Calculated properties

crystal; space group; functional; result
tetragonal La2RhGa10; I4/mmm, No. 139; r2SCAN; "rigidity modulus 28.2 GPa; Young's modulus (Y) 76.1 GPa; universal anisotropic index 0.44"
cubic AuCr4S8; F-43m, No. 216; r2SCAN; "rigidity modulus 17.1 GPa; Young's modulus (Y) 47.2 GPa; universal anisotropic index 2.7"
tetragonal La2HfPt3Ge4; P-4m2, No. 115; r2SCAN; "rigidity modulus 29.7 GPa; Young's modulus (Y) 82.7 GPa; negative ratio of transverse to axial strain 0.39; universal anisotropic index 0.87"
hexagonal LaCo2Ge; P63/mmc, No. 194; r2SCAN; "rigidity modulus 34.9 GPa; Young's modulus (Y) 93.0 GPa"
tetragonal Ca2Pd3GaGe4; P-4m2, No. 115; r2SCAN; "rigidity modulus 17.2 GPa; Young's modulus (Y) 48.5 GPa; universal anisotropic index 1.1"
tetragonal La2Pt3InGe4; P-4m2, No. 115; r2SCAN; "rigidity modulus 31.2 GPa; Young's modulus (Y) 86.1 GPa; universal anisotropic index 0.43"
tetragonal Sr2Au3Ga4Al; P-4m2, No. 115; r2SCAN; "rigidity modulus 23.4 GPa; Young's modulus (Y) 63.6 GPa; universal anisotropic index 0.57"
rhombohedral Y2MnRu3; R-3m, No. 166; r2SCAN; "rigidity modulus 27.5 GPa; Young's modulus (Y) 77.1 GPa; universal anisotropic index 1.8"
cubic Ba6Ni25S27; Pm-3m, No. 221; r2SCAN; "rigidity modulus 17.9 GPa; Young's modulus (Y) 49.5 GPa; negative ratio of transverse to axial strain 0.38; universal anisotropic index 0.03"
tetragonal Ti2PdSn; I4/mmm, No. 139; r2SCAN; "rigidity modulus 40.6 GPa; Young's modulus (Y) 111 GPa; universal anisotropic index 6.6"
tetragonal SrPd2GaSn; P4/nmm, No. 129; r2SCAN; "rigidity modulus 13.9 GPa; Young's modulus (Y) 39.4 GPa; negative ratio of transverse to axial strain 0.42; universal anisotropic index 2.3"
Sr2Cu4SnSb3; P-4m2; r2SCAN; "rigidity modulus 22.1 GPa; Young's modulus (Y) 59.8 GPa; universal anisotropic index 0.45"
rhombohedral La3Y2Se6; R-3m, No. 166; r2SCAN+rVV10; "rigidity modulus 19.9 GPa; Young's modulus (Y) 51.8 GPa; negative ratio of transverse to axial strain 0.30; universal anisotropic index 1.1"
Fe2GaAl; P4/mmm; r2SCAN; "rigidity modulus 82.2 GPa; Young's modulus (Y) 207 GPa; crystallographic density Dx 6.76 g/cm³"
monoclinic MgAg4Ga4; C2/m, No. 12; r2SCAN; "rigidity modulus 13.6 GPa; Young's modulus (Y) 38.3 GPa; negative ratio of transverse to axial strain 0.41; universal anisotropic index 1.4"
CsMo6Se7; R-3; r2SCAN; "rigidity modulus 10.0 GPa; Young's modulus (Y) 27.3 GPa; universal anisotropic index 11"